Task: estimate the r²SCAN+rVV10//rev-vdW-DF2 result for the reaction CH3OH* → CH3O* + H* on Ir(111) precovered with 2.5 Me-amd per nm² (1.61 nm² cell, Me-amd: N,N'-dimethylacetamidinate) (remark: the same calculation in rev-vdW-DF2 missed its lab check on clean surfaces' barriers).
Answer: forward barrier Ea,fwd, referenced to the adsorbed reactant 0.62 eV and reverse activation barrier from the separately adsorbed products 0.66 eV